Calculated properties

According to r2SCAN, GaTaO₄ [C2/m, #12] has a bulk modulus of 198 GPa. At the r2SCAN level, MgAl2Se2S2 [R-3m] shows a bulk modulus of 27 GPa. According to r²SCAN+U, Y₃Fe₄GaO₁₂ [I4̄2d, #122] has a bulk modulus of 167 GPa. At the r2SCAN level, Co5Al6 [P-3m1] shows a bulk modulus of 151 GPa. At the r2SCAN level, MnTe8S6O29(SO3) [P1] shows a bulk modulus of 22 GPa. According to r2SCAN, zinc-blende GaBi [F4̄3m, #216] has a bulk modulus of 43 GPa. At the r²SCAN+U+rVV10 level, SrBiFeTiO₆ [R3, #146] shows a bulk modulus of 131 GPa. At the r2SCAN level, HfTiAs [I4/mmm, #139] shows a bulk modulus of 152 GPa.